Simulation summary

| Crystal | Symmetry | Case | Method | Remark | Total magnetic moment per atom [μB per atom] | experiment |
|---|---|---|---|---|---|---|
| CdCrSn | P4/nmm | - | PBEsol+SOC | - | 0.00 | - |
| CoRhReSi | F-43m | - | HISS | - | 1.25 | - |
| NiIr2 | P-3m1 | - | vdW-DF2 | - | 0.00 | - |
| Ni3Fe3Sb2As | P-6 | - | r2SCAN+rVV10 | not the ground state | 0.89 | - |
| Cu2Co | P-62m | - | HSE | - | 0.68 | - |
| CaRuO4 | I41/a | +1% biaxial strain in the (001) plane, other dimensions held | vdW-DF-cx | - | 0.00 | - |
| NiPdCl6 | R-3 | - | GGA-PBEsol | not the ground state | 0.25 | - |
| AlCo3 | Fm-3m | - | OFR2 | - | 1.05 | - |
| CuF2 | Cmce | - | r2SCAN+D3(BJ) | - | 0.33 | - |
| NiPdF6 | R-3 | - | HSE | - | 0.25 | saturation moment per atom 0.177 μB (LiSbF6 type, 4.2 K, magnetization vs 1/H) |
| VInO2 | R-3m | [0001], [1-100] shear strain component = +4.5% | GGA-PBEsol | - | 0.42 | - |
| TiV4O8 | C2/m | - | GGA-PBEsol | not the ground state | 0.56 | - |
| MnLaSi | P4/nmm | - | HSE | - | 1.31 | saturation moment per atom 0.08 μB (PbFCl type) |
| L12 Pt3V | - | uniaxial strain ε = +1.5% along [001] | GGA-PBEsol | doubtful | 0.31 | unstrained Pt3V (Cu3Au type, Pm-3m): saturation moment per atom 0.0253 μB (atomically ordered) |
| PdCo5 | P-3m1 | - | WC | - | 1.45 | - |
| CrCuBaAs2 | I-4m2 | - | r2SCAN+rVV10 | - | 0.60 | - |